First-principles data

With GFN1-xTB (tight binding), we obtain for Sn3Ge2Si7 (space group P3m1, trigonal) (ε_biax = +1% in the (11-20) plane) an E(ε) − E(0) of 1.841 meV/atom and a mean in-plane stress σ∥ (positive = tensile) of 1.231 GPa.

With SG4, we obtain for Cd2Sn2AsSb3 (space group C2, monoclinic) (ε_biax = -2.25% in the (100) plane) an E(ε) − E(0) of 5.699 meV/atom and a mean in-plane stress σ∥ (positive = tensile) of -1.245 GPa.

Calculations on NaInHfF6 (space group P312, trigonal) (ε_biax = +2% in the (10-10) plane) with PET-MAD-S 1.6 (machine-learned potential) yield an E(ε) − E(0) of 1.227 meV/atom and a mean in-plane stress σ∥ (positive = tensile) of 0.482 GPa.

With r2SCAN+rVV10, we obtain for Cd3STe2 (space group Imm2, orthorhombic) (ε_biax = -3% in the (001) plane) an E(ε) − E(0) of 7.990 meV/atom and a mean in-plane stress σ∥ (positive = tensile) of -1.332 GPa.

With PET-MAD-S 1.6 (machine-learned potential), we obtain for PbSnSeTe (space group Pmm2, orthorhombic) ((001) biaxial strain, ε∥ = +2.4%, ε⊥ = 0) an E(ε) − E(0) of 9.892 meV/atom and a mean in-plane stress σ∥ (positive = tensile) of 1.987 GPa.

Calculations on Nb4Mo3Ru (space group Pmmm, orthorhombic) (ε_biax = +2% in the (001) plane) with PET-OMat-S (machine-learned potential) yield an E(ε) − E(0) of 11.99 meV/atom and a mean in-plane stress σ∥ (positive = tensile) of 5.573 GPa.

With DFT (PBEsol), we obtain for LaAgSeSO8 (space group P3m1, trigonal) (ε_biax = +1.2% in the (0001) plane) an E(ε) − E(0) of 1.101 meV/atom and a mean in-plane stress σ∥ (positive = tensile) of 1.031 GPa.

Calculations on LaNi2AsN (space group Cmcm, orthorhombic) (+1.5% shear, axes [001] and [010]) with PET-OMat-S (machine-learned potential) yield an E(ε) − E(0) of 0.639 meV/atom and a τ of 0.948 GPa.

Calculations on BaNbP2O8 (space group P-3m1) (+2.25% shear strain between [0001] and [1-100]) with SevenNet-0 (machine-learned potential) yield an E(ε) − E(0) of 0.296 meV/atom and a τ of 0.261 GPa.

Calculations on Mg2Zn3O5 (space group Imm2) (-3% biaxial strain in the (001) plane) with DFT (PBEsol) yield an E(ε) − E(0) of 7.384 meV/atom and a mean in-plane stress σ∥ (positive = tensile) of -3.370 GPa.

Calculations on Fe7Ni (space group Cmmm) (+1.2% biaxial strain in the (001) plane) with PET-OMat-S (machine-learned potential) yield an E(ε) − E(0) of 2.764 meV/atom and a mean in-plane stress σ∥ (positive = tensile) of 3.162 GPa.

With DFT (PBEsol), we obtain for YIr2In (space group P63/mmc) (+4.5% uniaxial strain along [1-100]) an E(ε) − E(0) of 7.817 meV/atom and a stress along the uniaxial loading direction (positive for tension) of 1.318 GPa.

Calculations on Mg3CdZn3O7 (space group R3m) (-2.4% biaxial strain in the (0001) plane) with MACE-MPA-0 (machine-learned potential) yield an E(ε) − E(0) of 10.13 meV/atom and a mean in-plane stress σ∥ (positive = tensile) of -5.403 GPa.

With PET-OMAD-S (machine-learned potential), we obtain for Pb5SO8 (space group P2_1/c, monoclinic) (ε_biax = -2% in the (001) plane) an E(ε) − E(0) of 2.590 meV/atom and a mean in-plane stress σ∥ (positive = tensile) of -1.237 GPa.

Calculations on Ge2STe (space group R3m) (+1.5% biaxial strain in the (0001) plane, other dimensions held) with MACE-MPA-0 (machine-learned potential) yield an E(ε) − E(0) of 3.541 meV/atom and a mean in-plane stress σ∥ (positive = tensile) of 1.493 GPa.

Calculations on Xe (space group P63/mmc) (-3.6% biaxial strain in the (0001) plane) with DFT-LDA yield an E(ε) − E(0) of 8.838 meV/atom and a mean in-plane stress σ∥ (positive = tensile) of -0.768 GPa.

Calculations on Ba3In2O6 (space group I4/mmm, tetragonal) (ε_biax = -2.4% in the (001) plane) with SCAN yield an E(ε) − E(0) of 16.02 meV/atom and a mean in-plane stress σ∥ (positive = tensile) of -5.936 GPa.

With CHGNet 0.3.0 (machine-learned potential), we obtain for HfNbF6 (space group Fm-3m, cubic) (ε_biax = +0.5% in the (111) plane) an E(ε) − E(0) of 0.066 meV/atom and a mean in-plane stress σ∥ (positive = tensile) of 0.104 GPa.

Calculations on CdZn4Se4Te (space group R3m, rhombohedral) ((0001) biaxial strain, ε∥ = +2%, ε⊥ = 0) with BEEF-vdW yield an E(ε) − E(0) of 6.017 meV/atom and a mean in-plane stress σ∥ (positive = tensile) of 1.934 GPa.

With rev-vdW-DF2, we obtain for HfSn3S6Se2 (space group P3m1, trigonal) (ε_biax = +3% in the (10-10) plane) an E(ε) − E(0) of 9.156 meV/atom and a mean in-plane stress σ∥ (positive = tensile) of 2.015 GPa.

Calculations on VB3 (space group R-3m, rhombohedral) (+1.6% strain applied along the [1-100] axis) with PET-MAD-S 1.6 (machine-learned potential) yield an E(ε) − E(0) of 2.853 meV/atom and a stress along the uniaxial loading direction (positive for tension) of 7.252 GPa.

With r2SCAN meta-GGA, we obtain for Rb2GeClBr5 (space group I4mm) (+2.4% biaxial strain in the (001) plane, other dimensions held) an E(ε) − E(0) of 2.810 meV/atom and a mean in-plane stress σ∥ (positive = tensile) of 0.612 GPa.

With PET-OMAD-S (machine-learned potential), we obtain for wurtzite GaAs (space group P6_3mc, hexagonal) (ε_biax = +1.5% in the (11-20) plane) an E(ε) − E(0) of 4.383 meV/atom and a mean in-plane stress σ∥ (positive = tensile) of 2.005 GPa.

With r2SCAN meta-GGA, we obtain for BaPdGa6 (space group P4/mmm) (+1% biaxial strain in the (001) plane) an E(ε) − E(0) of 1.300 meV/atom and a mean in-plane stress σ∥ (positive = tensile) of 1.080 GPa.